First-principles data

Crystal; Space group; System; Theory; Remark; Result
Zr₅Sn₃B; P6₃/mcm, no. 193; (101̄0)-oriented surface; BEEF-vdW, on RPBE's structures; -; "H adsorption energy (BEEF-vdW) -0.68 eV; OH adsorption energy (BEEF-vdW) -2.00 eV; BEEF-vdW adsorption energy difference E_ads(H) − E_ads(OH) 1.32 eV"
Dy₃GaO₆; Cmc2₁, no. 36; -; HSE06; 4f levels left out; calculated minimum direct band gap 5.49 eV